We ran r²SCAN with HSE06 band edges on Dy-site Ru in cubic Dy$_2$O$_3$ (on the 8a site with 6 O neighbours at a mean 2.28 Å) and found that its ZPL (h⁺ capture at q = 0) is 3.04 eV, its relaxation energy for hole capture in charge state 0 is 0.81 eV, its average vibrational quantum for hole capture by a center of charge 0 is 62 meV, its lower bound on the electron–phonon coupling strength (Huang–Rhys S) for hole capture at defect charge 0 is 13.0, its classical barrier ΔE$_b$ for non-radiative hole capture in the 0 charge state is 1.53 eV and its PL band width W(300 K) for hole capture by the 0 state is 0.58 eV.